{"formula": "amorphous HfO2 with 6.7 OH/nm²", "case": "reaction O-H* + Hf(NO3)4 → O-Hf(NO3)3* + HNO3 at a full inhibitor layer of butanethiol (bound by BuSH + OH* → C4H9S* + H2O; 3.3 per nm²), less one molecule per cell,, cell footprint 1.19 nm²", "xc": "r²SCAN+rVV10", "remark": "not checked against measurements; one patch of a glass that a learned potential made", "reaction energy from the separated reactants to the separated products [eV]": -0.46}
{"formula": "amorphous SiO2 with 4.1 OH/nm²", "case": "reaction Mo(CO)6 → Mo(CO)5* + CO at a full inhibitor layer of (dimethylamino)dimethyl(octyl)silane (bound by SiMe2(nOct)(NMe2) + H* → SiC10H23* + C2H7N; 2.8 per nm²), cell footprint 1.45 nm²", "xc": "optB88-vdW//r²SCAN+rVV10", "remark": "not checked against measurements; one patch of a glass that a learned potential made; the slab has a lower form", "reaction energy with the products still adsorbed, referenced to the separated reactants [eV]": 1.91}
{"formula": "bare TiN(100)", "case": "reaction [C4H11O3Si]* + Mo(CO)6 → [C4H11O3Si]Mo(CO)5* + CO at a full inhibitor layer of butyltrihydroxysilane (bound by Si(nBu)(OH)3 → SiC4H11O3* + ½ H2; 5.6 per nm²), less one molecule per cell,, 1.78 nm² cell", "xc": "optB88-vdW//r²SCAN+rVV10", "remark": "not checked against measurements", "reaction energy with the products still adsorbed, referenced to the separated reactants [eV]": 1.29}
{"formula": "a-MoO3 surface (4.1 OH nm⁻²) representing the native oxide of molybdenum", "case": "reaction Ru(EtCp)2 → C14H17Ru* + H* (by C-H scission; Ru(EtCp)2 = bis(ethylcyclopentadienyl)ruthenium) at a full inhibitor layer of acetic acid (bound by AcOH + OH* → C2H3O2* + H2O; 4.1 per nm²), less one molecule per cell,, cell footprint 1.46 nm²", "xc": "r²SCAN+rVV10", "remark": "not checked against measurements; a structure isn't fully relaxed; one patch of a glass that a learned potential made; the reference layer relaxed to a lower form", "reaction energy with the products still adsorbed, referenced to the separated reactants [eV]": -0.49}